DFT results

Crystal  Symmetry  System  Functional  Maximum electron drift velocity [10⁷ cm/s]  E-field to attain 90% of max. electron velocity [kV/cm]  Threshold field Eth for peak electron velocity [kV/cm]  Percentage fall in electron velocity from its maximum on doubling the field [%]  Electron drift velocity under an applied field of 100 kV/cm [10⁷ cm/s]  Electron ⟨E⟩ at 100 kV/cm [eV]
Zn3SeS2  Cc  bands: hse06, direction: fastest, kelvin: 300, field: 100, length: 50  ensemble Monte Carlo (on r2SCAN's valleys corrected by HSE06)  1.85  41  53  36  1.24  0.909